Simulation summary

monoclinic Ba2TiO4, La(Ba), atomic position 4e: 0.03, -0.0, 0.3
functional: HSE
emission width at 300 K (hole capture at charge 0): 0.79 eV

wurtzite MgTe, O(Te)
functional: r²SCAN+rVV10 with HSE06 band edges
emission width at 300 K (hole capture at charge -1): 0.26 eV

YBS3O12 (space group #15), O(i)
functional: r²SCAN with HSE06 band edges
emission width at 300 K (hole capture at charge -2): 0.81 eV

orthorhombic SiAs2 (space group Pbam), Ge on As's site, site 4h at 0.1 0.61 0.5
functional: r²SCAN+rVV10 with HSE06 band edges
emission width at 300 K (electron capture at charge 0): 0.28 eV

Mg2GaSbN4 (space group #31), Fe(Mg)
functional: r²SCAN with HSE06 band edges
emission width at 300 K (hole capture at charge 0): 0.40 eV

P-phase Cu2MoS4, Vac(S)
functional: r²SCAN+rVV10 with HSE06 band edges
emission width at 300 K (electron capture at charge +1): 0.28 eV

ZnBeGe2N4 (space group I-4), Li on Zn's site
functional: r²SCAN with HSE06 band edges
remark: further charges may be stable
emission width at 300 K (electron capture at charge 0): 0.50 eV

BaZn2(PO4)2 (space group #14), K(Ba)
functional: r²SCAN with HSE06 band edges
remark: further charges may be stable
emission width at 300 K (electron capture at charge 0): 0.77 eV

2H-MoSe2, F(Se)
functional: r²SCAN+rVV10 with HSE06 band edges
remark: The perfect crystal gains by a distortion that a defect or a carrier set off in another calculation, so it is probably unstable at 0 K, and these numbers are for the undistorted form
emission width at 300 K (electron capture at charge +1): 0.30 eV

B-Ta2O5, Ru(i)
functional: DD-RSH-CAM
remark: further charges may be stable
emission width at 300 K (hole capture at charge +2): 0.67 eV

CsTmS2 (space group #166), Tm(Cs)
functional: r²SCAN+rVV10 with HSE06 band edges
remark: further charges may be stable
emission width at 300 K (hole capture at charge +1): 0.45 eV

K2Zn(H2P2O7)2·2H2O (space group #2), Li(Zn)
functional: r²SCAN with HSE06 band edges
emission width at 300 K (electron capture at charge 0): 1.05 eV